monoclinic ZrO2 (P21/c), Al on Zr's site next to Sc on Zr's site, charge -1, spin 1/2, about C1 symmetry, nucleus: Zr with 7 O at 2.06 to 2.31 Å, 4.01 Å from the atom with the most spin by HSE06 (remark: this charge is never the stable one; the isotropic part is numerically unsure by about 3 MHz; the isotropic part lacks core polarization) -> ⁹¹Zr principal hyperfine coupling constant of smallest magnitude -0.34 MHz, ⁹¹Zr principal hyperfine coupling constant of intermediate magnitude -0.39 MHz, A(⁹¹Zr) principal value (largest in magnitude) -0.88 MHz
HfZrO4 (Pc), Ti on Hf's site next to interstitial H, polar orthorhombic phase, Hf and Zr in alternate (001) planes, charge -2, spin 1/2, about C1 symmetry, nucleus: Zr with 7 O at 2.05 to 2.25 Å, 3.42 Å from the atom with the most spin by HSE06 (remark: hardly checked against measurements for such a metal; the isotropic part is numerically unsure by about 3 MHz; the isotropic part lacks core polarization) -> ⁹¹Zr principal hyperfine coupling constant of smallest magnitude -3.58 MHz, ⁹¹Zr principal hyperfine coupling constant of intermediate magnitude -3.99 MHz, A(⁹¹Zr) principal value (largest in magnitude) -4.33 MHz
cubic Y₂O₃, Zr(Y)-V(O) complex, charge 0, spin 1/2, on the Y site with 6 O at a mean 2.28 Å, about C1 symmetry, nucleus: Zr with 5 O at 2.08 to 2.32 Å, part of the defect and with the most spin by HSE06 (remark: the isotropic part is numerically unsure by about 3 MHz; the isotropic part lacks core polarization) -> ⁹¹Zr principal hyperfine coupling constant of smallest magnitude -15.1 MHz, ⁹¹Zr principal hyperfine coupling constant of intermediate magnitude -17.6 MHz, A(⁹¹Zr) principal value (largest in magnitude) -37.3 MHz